## ordered In₀.₆Al₀.₄N (#166), neutral In monovacancy (VIn) (site 1 of 2), 40-atom cell
r2SCAN results
net spin moment of the cell: 3 μB
largest spin moment on one atom: 0.430 μB

## LiBC (#194), (112̄0) face, 4.1 Å film
revTPSS results
electron affinity: 3.49 eV

## ThIrBi, (110) film, about 7 Å thick, with Sc for the outermost Th
HSE06 results
remark: doubtful: this k-mesh is coarse for a metal
work function: 3.93 eV

## As2S2Se (P21/c), sheet, 1 layer
r2SCAN+D3(BJ) results
energy of formation: -0.08 eV/atom

## CoPtAl₂ (#4)
LDA (VWN) results
density of states within about 0.4 eV of the Fermi level: 0.713 states/eV per atom
largest spin moment on one atom: 0.000 μB

## NaHf₂VF₁₁ (#12), O substitutional on F (O_F) (site 1 of 5), 1 in 22
r2SCAN+D3(BJ) results
net spin moment of the cell: 5 μB
largest spin moment on one atom: 2.050 μB

## Mg₂HgZnTe₄ (#156)
PET-MAD-S 1.6 (machine-learned potential) results
shear modulus (Hill average): 12.00 GPa
Young's modulus (Hill average): 32.55 GPa
elastic constant C11: 53.94 GPa
elastic constant C12: 30.85 GPa
elastic constant C13: 25.30 GPa
elastic constant C33: 70.73 GPa

## Pd₃S₂ (#155), (101̄1) face, 8.7 Å film
r2SCAN results
mean distance to the nearest neighbour: 2.386 Å
distance between the film's outermost nuclei: 6.526 Å
shortest distance between two atoms: 2.357 Å

## Mg₂Zn₃S₄Se (#8), (010) face, 7.8 Å film
PBEsol results
ionization energy: 6.14 eV

## Sc₅S₆ (#12), Y substitutional on Sc (YSc) (site 3 of 3), 1 in 15
r2SCAN+rVV10 results
density of states within about 0.4 eV of the Fermi level: 0.384 states/eV per atom

## anatase TiO₂ (#141), P substitutional on Ti (PTi), 1 in 10
PBEsol+U results
remark: doubtful
net spin moment of the cell: 0.024 μB
largest spin moment on one atom: 0.006 μB

## InGa5P6 (Pmm2), neutral P vacancy (site 1 of 4), 24-atom cell, from the pure elements
TM results
remark: doubtful: it includes the strain energy of another functional's geometry
defect formation energy: 3.51 eV

## Mg₃TaIr₄ (#123), neutral Mg monovacancy (VMg) (site 1 of 3), 32-atom cell, from the pure elements
PBEsol results
defect formation energy: 3.76 eV

## Cr₂Ir (#227), Sb substitutional on Cr (SbCr), 1 in 16
HSE06 results
remark: doubtful: it includes the strain energy of another functional's geometry
substitution energy: 1.31 eV

## Zr₃AlN (#63), Hf substitutional on Zr (HfZr) (14-fold site), 16.7% Hf
r2SCAN results
lattice constant a: 3.358 Å
lattice constant b: 11.56 Å
lattice constant c: 8.941 Å
mean distance from the doped site to its 2 nearest neighbours: 2.270 Å
change in volume per atom: -0.788 %

## Ag₃Te₂ (#113), (001) face, 5.1 Å film
HSE06 results
work function: 5.38 eV